CrSn2O6 (P42/mnm), -1.6% uniaxial strain along [110] / HSE06 / largest local spin magnetic moment μ$_{spin}$ 2.061 Bohr magnetons
orthorhombic CaSr$_{2}$BaS$_{4}$ (Cmmm), -3% biaxial strain in the (001) plane / LDA / theoretical bandgap energy 1.9 eV
orthorhombic GaNb$_{3}$N (Cmcm) / r²SCAN / Debye temperature (elastic) 473.7 K
orthorhombic NiVAs (Pnma), +3% uniaxial strain along [100] / PBEsol / atomic volume 13 Å³ per atom
Sc4N2Te3 (Pnma), -1.5% uniaxial strain along [100] / r²SCAN / atomic volume 23 Å³ per atom
rhombohedral Ga$_{2}$W$_{3}$Nb$_{3}$ (R32), +1.5% biaxial strain in the (11-20) plane / PBEsol / DOS within ~0.2 eV of E$_{F}$ 1.017 states/eV per atom / E$_{strain}$ 6.742 meV atom⁻¹ / avg. in-plane stress (+ = tension) 4.504 GPa
Hf2Ti2MoIr3 (I-4m2), +0.5% biaxial strain in the (001) plane / PBEsol / E$_{strain}$ 0.912 meV atom⁻¹ / avg. in-plane stress (+ = tension) 1.921 GPa
Zn4SeSTe2 (I-4) / PBEsol / atomic volume 24 Å³ per atom
perovskite yttrium chromite / PBEsol (remark: not the ground state) / net spin moment 0.6 μ_B/atom
tetragonal Mn$_{2}$CaAs$_{2}$ (P4/nmm) / HSE06 (remark: not the ground state) / theoretical bandgap energy 0.0 eV
tetragonal PbFe$_{7}$ (I4/mmm) / HSE06 (remark: doubtful: it relaxed to a cell whose proportions differ from the given one's by over 8%) / net spin moment 2.6 μ_B/atom
hexagonal Cu$_{2}$Ni$_{5}$Ru (P$\bar{6}$m2), at 2.5 GPa / PBEsol / net spin moment 0.4 μ_B/atom